r2SCAN molecular dynamics run on InGaAs2, recoiling Ga atom, CuAu-ordered zinc blende structure, bonded to 4 As, 144-atom cell at 0 K, kicked along [-0.41 -1 -0.02], 41° from pointing at a bonded neighbour, on a line that passes 1.3 Å from the As atom 4.7 Å ahead, one trajectory after a recoil of 24.8 eV finished: E_kin of the PKA at 5.39 fs = 23.95 eV, E_kin of the PKA at 8.17 fs = 22.85 eV, E_kin of the PKA at 12.49 fs = 20.55 eV, E_kin of the PKA at 17.05 fs = 18.49 eV, E_kin of the PKA at 26.63 fs = 17.55 eV, E_kin of the PKA at 38.17 fs = 15.00 eV
r2SCAN molecular dynamics run on hafnia (HfO2), struck Hf lattice atom, monoclinic P2_1/c baddeleyite structure with a < b < c and β = 99°, CN = 7 (O), 192-atom cell, 0 K, knock-on direction [-1 -0.09 0.02], 47° off aiming at a bonded neighbour, line of flight 0.8 Å from the O atom 3.5 Å in front, one MD trajectory after a 51.4 eV recoil finished: E_kin of the PKA at 8.85 fs = 46.84 eV, E_kin of the PKA at 13.48 fs = 42.48 eV, E_kin of the PKA at 18.3 fs = 39.00 eV, E_kin of the PKA at 28.62 fs = 30.55 eV, E_kin of the PKA at 40.91 fs = 21.18 eV, E_kin of the PKA at 62.33 fs = 8.91 eV
r2SCAN molecular dynamics run on gallium phosphide (GaP) (F-43m, #216), struck P lattice atom, one simulation of a primary knock-on atom with 4 bonds to gallium, 0 K cell of 144 atoms, launched with 13.1 eV roughly 3° off [100] and 52° from head-on toward a bonded neighbor, launch line passing 1.8 Å from the gallium atom 4.2 Å ahead finished: E_kin of the PKA at 40.29 fs = 2.83 eV, E_kin of the PKA at 57.7 fs = 0.63 eV, E_kin of the PKA at 89.01 fs = 0.37 eV, E_kin of the PKA at 130.75 fs = 0.18 eV, E_kin of the PKA at 193.36 fs = 0.06 eV, E_kin of the PKA at 292.49 fs = 0.01 eV
r2SCAN molecular dynamics run on boron nitride (BN), struck N lattice atom, hexagonal BN structure, atom with 3 B neighbours, 192 atoms at 0 K, lattice from r2SCAN+rVV10, recoil direction [0.76 -1 0.24 -0.22] (24° from a bond), passing 0.6 Å from the B atom 1.3 Å along the path, one run with a 32.6 eV recoil finished: E_kin of the PKA at 2.66 fs = 21.85 eV, E_kin of the PKA at 3.76 fs = 14.11 eV, E_kin of the PKA at 5.73 fs = 10.15 eV, E_kin of the PKA at 8.14 fs = 8.73 eV, E_kin of the PKA at 11.53 fs = 6.94 eV, E_kin of the PKA at 18.23 fs = 4.93 eV
r2SCAN molecular dynamics run on gallium nitride (GaN) (P63mc, #186), struck Ga lattice atom, wurtzite phase, recoil atom with 4 N bonds, 192-atom simulation cell, 0 K, recoil direction [-0.52 1 -0.48 0.13] at 41° to a bonded neighbour, trajectory missing the Ga atom 3.2 Å ahead by 0.5 Å, one trajectory, 46.9 eV recoil finished: E_kin of the PKA at 59.12 fs = 0.85 eV, E_kin of the PKA at 87.86 fs = 0.14 eV, E_kin of the PKA at 128.75 fs = 0.44 eV, E_kin of the PKA at 194.39 fs = 1.53 eV, E_kin of the PKA at 291.94 fs = 0.27 eV, E_kin of the PKA at 434.96 fs = 0.22 eV
r2SCAN molecular dynamics run on MoS2, recoiling S atom, 2H polytype, bonded to 3 Mo, 150-atom cell at 0 K, at r2SCAN+rVV10's lattice, kicked along [0.8 -1 0.2 -0.14], 60° from pointing at a bonded neighbour, on a line that passes 1.4 Å from the S atom 2.8 Å ahead, one trajectory after a recoil of 13.1 eV finished: E_kin of the PKA at 442.99 fs = 0.04 eV
r2SCAN molecular dynamics run on IGZO (InGaZnO4), struck O lattice atom, layered Ga/Zn-ordered structure (b < a < c), PKA bonded to 1 Ga and 3 In, 182-atom supercell at 0 K, recoil along [-0.05 1 0.05], 39° from aiming at a bonded neighbour, passing 0.5 Å from the O atom 3.3 Å ahead, one trajectory after a 15.7 eV recoil (remark: may be off, as a trajectory didn't conserve energy well) finished: E_kin of the PKA at 2.45 fs = 14.98 eV, E_kin of the PKA at 4.09 fs = 13.72 eV, E_kin of the PKA at 5.75 fs = 11.95 eV, E_kin of the PKA at 8.38 fs = 9.24 eV, E_kin of the PKA at 12.39 fs = 8.44 eV, E_kin of the PKA at 19.08 fs = 6.67 eV
r2SCAN molecular dynamics run on AlSb (F-43m), recoiling Al atom, bonded to 4 Sb, 144-atom cell at 0 K, kicked along [-1 1 0.2], 43° from pointing at a bonded neighbour, on a line that passes 0.6 Å from the Al atom 4.3 Å ahead, one trajectory after a recoil of 9.95 eV finished: E_kin of the PKA at 408.7 fs = 0.15 eV, E_kin of the PKA at 608.36 fs = 0.34 eV
r2SCAN molecular dynamics run on WSe2, recoiling W atom, 2H polytype, bonded to 6 Se, 150-atom cell at 0 K, at r2SCAN+rVV10's lattice, kicked about 3° off the line of one of its bonds, away from that neighbour, 42° from pointing at a bonded neighbour, 47° from the c axis, on a line that passes 1.4 Å from the Se atom 3.9 Å ahead, one trajectory after a recoil of 24.8 eV finished: E_kin of the PKA at 96.32 fs = 1.19 eV, E_kin of the PKA at 143.34 fs = 0.67 eV, E_kin of the PKA at 210.89 fs = 0.33 eV, E_kin of the PKA at 320.12 fs = 0.36 eV, E_kin of the PKA at 473.75 fs = 0.32 eV, E_kin of the PKA at 706.25 fs = 0.41 eV
r2SCAN molecular dynamics run on aluminum nitride (AlN) (P63mc, #186), struck Al lattice atom, wurtzite, PKA bonded to 4 N, 192-atom supercell at 0 K, recoil direction [-0.73 1 -0.27 -0.28], 43° from the direction to a bonded neighbor, impact parameter 1.0 Å with the N atom 3.5 Å ahead, single trajectory at a PKA energy of 88.7 eV finished: E_kin of the PKA at 3.13 fs = 82.15 eV, E_kin of the PKA at 4.96 fs = 75.71 eV, E_kin of the PKA at 7.36 fs = 68.98 eV, E_kin of the PKA at 10.92 fs = 48.89 eV, E_kin of the PKA at 16.32 fs = 17.19 eV, E_kin of the PKA at 24.09 fs = 3.53 eV